First-principles data

## the fcc Cu(111) / 4 atomic planes of CsCl-type RuAl(110) / fcc Cu(111) junction, listed from the bottom up, matched at 18:8:18 surface cells, strained by up to 1.6%, close-packed rows parallel, the two leads aligned
PBEsol + Landauer transport results
remark: the same calculation in r2SCAN missed its lab check on sharp joins of pure metals; an idealized interface; its magnetic state is unsure
spin-up specific resistance: 3.45 fΩ m²
RA of the spin-down channel alone: 3.45 fΩ m²